Computed values

[DFT (r2SCAN)] Nb2VFe in P4/mmm, tetragonal: reflectance (450 nm) = 57 %, reflectance (550 nm) = 58 %, reflectance (633 nm) = 58 %, reflectance (650 nm) = 58 %
[r2SCAN shifted to the HSE06 gap] EuO2 in C2/m: refractive index at 589 nm (along b) = 2.03, refractive index at 589 nm (along c) = 2.12, refractive index at 589 nm (perpendicular to the bc plane) = 2.16
[DFT (r2SCAN)] MnFeRh4Ga2 in P4/mmm: mean Bader basin volume (Mn) = 10.0 Å³, mean Bader basin volume (Fe) = 10.0 Å³, mean Bader basin volume (Rh) = 16.5 Å³, mean Bader basin volume (Ga) = 11.2 Å³
[r2SCAN+rVV10] Pd5PtSe12 in C2/m: resistivity times mean free path along worst axis = 49.4 ×10⁻¹⁶ Ω m²